Simulation summary

(100) BaMg2AuSi surface [#107], 6.8 Å thin film | HSE06 (remark: doubtful) | N(E) within ~0.2 eV of E_F 0.452 states/eV per atom
RuAl8 [I4/mmm], (101) surface, 14.2 Å film | HSE12s | N(E) within ~0.2 eV of E_F 0.349 states/eV per atom
(11-20) Mo3RuCo2Si3 surface [#156], 5.9 Å thin film | HSE06 | N(E) within ~0.2 eV of E_F 0.415 states/eV per atom
(110) full-Heusler TiNi2Sn surface, 6.4 Å thin film | WC | N(E) within ~0.2 eV of E_F 0.975 states/eV per atom
AuAl [Pnma], (010) surface, 7.0 Å film | LDA+SOC (remark: doubtful) | N(E) within ~0.2 eV of E_F 0.307 states/eV per atom
ordered Ta0.1Nb0.9 [#123] | HSE12s | N(E) within ~0.2 eV of E_F 1.320 states/eV per atom
Y2Hf2N3 [C2/m], (001) surface, 5.5 Å film | r2SCAN | N(E) within ~0.2 eV of E_F 0.725 states/eV per atom
SrCuPtGe2 [#119] | HSE06 | N(E) within ~0.2 eV of E_F 0.396 states/eV per atom
Rh2NiZn3 [P-3m1], (10-10) surface, 3.6 Å film | PBEsol | N(E) within ~0.2 eV of E_F 1.468 states/eV per atom
(10-10) CaBi surface [#194], 16.8 Å thin film | r2SCAN+SOC (remark: doubtful) | N(E) within ~0.2 eV of E_F 0.320 states/eV per atom
TiNb, thin (110)-oriented layer, ~10 Å thick, outermost Nb replaced by Ga | HSE12s | N(E) within ~0.2 eV of E_F 0.775 states/eV per atom
(11-20) CaMgAu4In2 surface [#166], 11.9 Å thin film | PBEsol | N(E) within ~0.2 eV of E_F 0.347 states/eV per atom
Hf5Rh4Cu [P4/mmm], (110) surface, 6.9 Å film | HISS | N(E) within ~0.2 eV of E_F 0.411 states/eV per atom
(001) CoNi2Se4 surface [#12], 10.6 Å thin film | r2SCAN | N(E) within ~0.2 eV of E_F 0.736 states/eV per atom
(11-20) Mg4IrPtIn2 surface [#187], 9.2 Å thin film | PBEsol (remark: doubtful) | N(E) within ~0.2 eV of E_F 0.515 states/eV per atom
(100) PdPtGe surface [#119], 9.9 Å thin film | r2SCAN+SOC | N(E) within ~0.2 eV of E_F 0.426 states/eV per atom